Simulation summary

am-InGaZnO4, Ga atom (bonded to 4 O at 1.80 to 1.88 Å), quenched, defect-free, sample ID 8 | r2SCAN with semicore states (remark: such values missed their lab check; a learned potential made the glass) | ⁷¹Ga quadrupole coupling constant (C_Q) -17.3 MHz
wurtzite ZnO, V_Zn-Ga_Zn complex, charge 0, spin 1/2, about C1 symmetry, nucleus: O with 4 Zn at 1.96 to 1.99 Å, 3.01 Å from the atom with the most spin, the lower in isotropic coupling's size of 2 such | DFT-HSE06 | local p-channel spin population (PAW-sphere projection) 0.029 electrons
gaseous GaHCl, name: chlorohydridogallium | ωB97M-V without VV10//ωB97X-D3(BJ) (remark: not checked against measurements) | mean electronic polarisability at zero frequency 7.33 Å3
anatase (TiO2), Cu_Ti defect, charge 0, spin 3/2, about C2v symmetry, nucleus: Ti with 6 O at 1.88 to 1.98 Å, 3.75 Å from the atom with the most spin, mean of 2 alike | r2SCAN on HSE06 geometries (remark: not checked against measurements; a lower, rearranged state exists) | ⁴⁷Ti QCC -7.58 MHz
a-HfO2 (6.7 OH/nm²), inhibitor layer of butylamine (bound by BuNH2 + OH* → C4H10N* + H2O), simulation cell cross-section 1.19 nm² | rev-vdW-DF2//r2SCAN+rVV10 (remark: r2SCAN+rVV10 missed its lab check on layers' densities and losses; one patch of a glass that a learned potential made) | ΔE per molecule added, θ = 0 → 0.8 nm⁻² 0.33 eV | ΔE per molecule added, θ = 0.8 → 1.7 nm⁻² 0.44 eV | ΔE per molecule added, θ = 1.7 → 2.5 nm⁻² 0.33 eV | ΔE per molecule added, θ = 2.5 → 3.3 nm⁻² 0.44 eV
the gas-phase dissociation OsCp → Os + Cp | CCSD(T)//ωB97X-D3(BJ) (remark: not checked against measurements; some of this molecule's thresholds have a large triples correction; a structure keeps a stray imaginary mode) | bond dissociation energy at 0 K 3.41 eV
β-Si3N4 (0001) slab with 6.0 surface NH2 and 6.0 surface NH per square nanometer, etch step (*N)2(*NH)Si(NH2) + HF(g) → (*N)2SiF(NH2)···*NH2 (HF adding across the Si-N back bond (to *NH), with a neighbouring group of the surface as the proton's relay), 1.50 nm^2 surface supercell | r2SCAN+rVV10 | r(Si–F) for the newly formed bond, product 1.76 Å | length of the new N-H bond in the product (shorter of two) 1.01 Å | length of the new N-H bond in the product (longer of two) 1.04 Å
amorphous phase of In-Ga-Zn-O with 1:3:2 cation stoichiometry, O atom (bonded to 2 Ga and 1 Zn; 3.66 Å from the defect) at an O vacancy (charge 0; the missing O was bonded to 1 In, 1 Ga and 2 Zn; nearest metals Ga at 1.5 Å, Zn at 1.5 Å, Zn at 2.3 Å, In at 2.7 Å and Ga at 3.4 Å) | DFT-r2SCAN (remark: not checked against measurements; a learned potential made the glass; with the core hole its sign may differ) | initial-state O 1s core-level shift (CLS) from the mean O binding energy in the defect-free film 0.05 eV | initial-state contribution to the O 1s binding energy shift, referenced to the same atom with no defect present -0.17 eV
pre-reactive complex for the protonolysis reaction BCl3 + HN(CH3)2 → BCl2N(CH3)2 + HCl in the gas phase, calculated as a singlet | r2SCAN-D4//ωB97X-D3(BJ) (remark: not checked against measurements) | enthalpy relative to the separated reactants at 298 K -127.9 kJ mol⁻¹
reaction NiO(EtCp)* → Ni(EtCp)* + O* on Ni(111) | harmonic transition-state theory on RPBE//rev-vdW-DF2 | log10 of the forward rate coefficient in s⁻¹ at 200 °C 10.9 | log10 of the forward rate coefficient in s⁻¹ at 300 °C 11.3 | log10 of the forward rate coefficient in s⁻¹ at 400 °C 11.5 | log10 of the reverse rate coefficient in s⁻¹ per surface site at 300 °C, for unit coverages of the reacting species 9.1
splitting of the silicon model compound Si(SiH3)F2-SiH3 at the Si-Si bond by the OH⁻ anion in water, 1 M etchant, 3 more waters treated explicitly, associative channel | ωB97M-V/C-PCM//B3LYP-D4 (remark: this method missed its lab check) | ΔG of the product complex vs. separated reactants (25 °C) -178.3 kJ mol⁻¹
a-Al2O3 (7.2 OH/nm²), intact adsorbed GaCl3, at a coverage of 0.90/nm² | r2SCAN on r2SCAN+rVV10 geometries (remark: one small patch, and a learned potential made the glass; the surface is metastable, as it has a lower form; a bond of the surface opens) | adsorbate-induced vacuum level shift relative to the adsorbate-free surface 0.87 eV